{"formula": "CaPtGa₂(001) surface", "sg": "Cmcm, #63", "case": "film thickness 13.8 Å", "xc": "r2SCAN+SOC", "surface energy per unit area [J m-2]": 1.15}
{"formula": "Au₂CuSn₃(110) surface", "sg": "Cmcm, #63", "case": "film thickness 8.3 Å", "xc": "SG4", "remark": "doubtful: it includes the strain energy of another functional's geometry", "surface energy per unit area [J m-2]": 0.86}
{"formula": "LiPdH(110) surface", "sg": "P4/mmm, #123", "case": "film thickness 3.9 Å", "xc": "r2SCAN+SOC", "remark": "doubtful: it includes the strain energy of another functional's geometry", "surface energy per unit area [J m-2]": 0.98}
{"formula": "RbCuFCl2", "sg": "I4/mcm", "case": "(100) surface, 10.9 Å film", "xc": "r2SCAN+D4", "surface energy per unit area [J m-2]": 0.31}
{"formula": "ThCr2Si2-type TbFe₂Ge₂(100) surface", "case": "film thickness 4.0 Å", "xc": "GGA-PBEsol", "surface energy per unit area [J m-2]": 1.71}
{"formula": "FeRhS4", "sg": "P21/c", "case": "(001) surface, 11.0 Å film", "xc": "r²SCAN", "surface energy per unit area [J m-2]": 0.51}
{"formula": "BaSr₂Pd₂(100) surface", "sg": "Cmc2₁, #36", "case": "film thickness 4.5 Å", "xc": "LDA", "remark": "doubtful: it includes the strain energy of another functional's geometry", "surface energy per unit area [J m-2]": 0.80}
{"formula": "SrMgSe₂(112̄0) surface", "sg": "R3̄m, #166", "case": "film thickness 10.3 Å", "xc": "HISS", "remark": "doubtful: it includes the strain energy of another functional's geometry", "surface energy per unit area [J m-2]": 0.69}
{"formula": "TaMo(100) surface", "sg": "C2/m, #12", "case": "film thickness 15.9 Å", "xc": "HSE", "remark": "doubtful: it includes the strain energy of another functional's geometry", "surface energy per unit area [J m-2]": 3.19}
{"formula": "CaLa₂Ni₂(100) surface", "sg": "Cmmm, #65", "case": "film thickness 8.3 Å", "xc": "r²SCAN", "remark": "doubtful: the cells may differ in a second way, such as a distortion that only some of them made, so their differences needn't come from the stated change", "surface energy per unit area [J m-2]": 0.75}
{"formula": "Y₂Ge₃(001) surface", "sg": "Immm, #71", "case": "film thickness 8.3 Å", "xc": "BEEF-vdW", "remark": "doubtful: it includes the strain energy of another functional's geometry", "surface energy per unit area [J m-2]": 1.69}
{"formula": "Y2ZrRh3", "sg": "P-3m1", "case": "(10-10) surface, 16.3 Å film", "xc": "HSE", "remark": "doubtful: it includes the strain energy of another functional's geometry", "surface energy per unit area [J m-2]": 1.30}
{"formula": "Sc₅AsSe₄(100) surface", "sg": "Immm, #71", "case": "film thickness 3.8 Å", "xc": "r²SCAN", "remark": "doubtful: the cell's symmetry or starting geometry may have kept it from a lower structure", "surface energy per unit area [J m-2]": 0.95}
{"formula": "Ti2W", "sg": "P21/m", "case": "(010) surface, 4.5 Å film", "xc": "SevenNet-0 (machine-learned potential)", "surface energy per unit area [J m-2]": 2.17}
{"formula": "Y3Zn2Si4", "sg": "C2/m", "case": "(010) surface, 8.1 Å film", "xc": "optB88-vdW", "remark": "doubtful: it includes the strain energy of another functional's geometry", "surface energy per unit area [J m-2]": 1.27}
{"formula": "AgAl₃(100) surface", "sg": "Pmmn, #59", "case": "film thickness 4.4 Å", "xc": "vdW-DF-cx", "remark": "doubtful: it includes the strain energy of another functional's geometry", "surface energy per unit area [J m-2]": 1.29}
{"formula": "Sr4HgPb2", "sg": "R-3m", "case": "(10-11) surface, 9.6 Å film", "xc": "rev-vdW-DF2", "remark": "doubtful: it includes the strain energy of another functional's geometry", "surface energy per unit area [J m-2]": 0.77}
{"formula": "Y₂VAsO₈(100) surface", "sg": "I4̄m2, #119", "case": "film thickness 7.1 Å", "xc": "rSCAN", "remark": "doubtful: it includes the strain energy of another functional's geometry", "surface energy per unit area [J m-2]": 0.66}
{"formula": "TiPdAl(101̄0) surface", "sg": "P6₃/mmc, #194", "case": "film thickness 7.7 Å", "xc": "GGA-PBEsol", "surface energy per unit area [J m-2]": 2.14}
{"formula": "Mg₂Sc₃Pd₄(0001) surface", "sg": "P3̄m1, #164", "case": "film thickness 8.7 Å", "xc": "r²SCAN", "surface energy per unit area [J m-2]": 0.99}
{"formula": "AuAgCuIn", "sg": "P3m1", "case": "(11-20) surface, 8.9 Å film", "xc": "GGA-PBEsol", "surface energy per unit area [J m-2]": 0.73}
{"formula": "ScPt₃Ga₃(101̄1) surface", "sg": "R3̄, #148", "case": "film thickness 11.0 Å", "xc": "LDA", "remark": "doubtful: it includes the strain energy of another functional's geometry", "surface energy per unit area [J m-2]": 1.67}
{"formula": "4H-Ag(112̄0) surface", "case": "film thickness 7.2 Å", "expt.": "Ag (Fm-3m): mean surface energy 1.1 J/m² (at the melting point)", "xc": "r²SCAN", "surface energy per unit area [J m-2]": 1.04}
{"formula": "Mg₄NbRh₅(110) surface", "sg": "P4/mmm, #123", "case": "film thickness 8.8 Å", "xc": "HSE12", "remark": "doubtful: it includes the strain energy of another functional's geometry", "surface energy per unit area [J m-2]": 1.79}
{"formula": "ordered Sc₂S₂.₅Se₀.₅(010) surface", "sg": "C2/m, #12", "case": "film thickness 5.5 Å", "xc": "SevenNet-0 (machine-learned potential)", "surface energy per unit area [J m-2]": 0.82}
{"formula": "kotulskite (PdTe)", "case": "(112̄0) slab, film thickness 6.2 Å", "xc": "r²SCAN", "surface energy per unit area [J m-2]": 0.50}
{"formula": "ordered Cd₀.₅Zn₀.₅Se₀.₅Te₀.₅(010) surface", "sg": "Cc, #9", "case": "film thickness 17.2 Å", "xc": "r²SCAN", "surface energy per unit area [J m-2]": 0.33}
{"formula": "Ca₂Sc₂Sb₂P(100) surface", "sg": "I4/mmm, #139", "case": "film thickness 12.1 Å", "xc": "MACE-MPA-0 (machine-learned potential)", "surface energy per unit area [J m-2]": 0.65}
{"formula": "WMo₂Ge₆(010) surface", "sg": "Fmmm, #69", "case": "film thickness 8.2 Å", "xc": "LDA", "remark": "doubtful: it includes the strain energy of another functional's geometry", "surface energy per unit area [J m-2]": 1.79}
{"formula": "Cd₂OS(110) surface", "sg": "I4̄2d, #122", "case": "film thickness 3.9 Å", "xc": "r²SCAN", "surface energy per unit area [J m-2]": 0.47}
{"formula": "quaternary Heusler MnRhCoSn", "sg": "F-43m", "case": "(110) surface, 8.6 Å film", "xc": "r²SCAN", "surface energy per unit area [J m-2]": 1.67}
{"formula": "LiSbS(010) surface", "sg": "P2₁/m, #11", "case": "film thickness 10.9 Å", "xc": "GGA-PBEsol", "remark": "doubtful: the cells may differ in a second way, such as a distortion that only some of them made, so their differences needn't come from the stated change", "surface energy per unit area [J m-2]": 0.52}